Calculated properties

| Compound | Symmetry | Functional | E_form [eV atom⁻¹] | measured |
|---|---|---|---|---|
| La3O4Br | Cm | r2SCAN | -3.46 | - |
| Zr2N2S | P63/mmc, #194 | r2SCAN | -1.98 | - |
| SbSCl | P21/m | r2SCAN+D4 | -0.60 | - |
| RbRa4BaAg2 | P4/mmm, #123 | r2SCAN+rVV10 | -0.03 | - |
| PbF2 (lead difluoride) | Amm2, #38 | r2SCAN | -2.54 | PbF2 (phase not stated): formation enthalpy -158.5 kcal/mol (single crystal, 298 K) |
| RhAsSe | P213 | r2SCAN | -0.66 | - |
| Mg3Hg4Sn | P4/mmm, #123 | r2SCAN | -0.12 | - |
| KReO4(CO2) | I-4, #82 | r2SCAN | -1.76 | - |
| BiCl | C2/m | r2SCAN | -0.74 | BiCl (phase not stated): formation enthalpy -31.2 kcal/mol (single crystal, 298 K) |
| UTiV2O10 | C2/c | r2SCAN | -2.90 | - |
| LiPt2S3 | P63mc, #186 | r2SCAN+rVV10 | -0.68 | - |
| Ag2CoO2 | P-3m1, #164 | r2SCAN | -0.79 | - |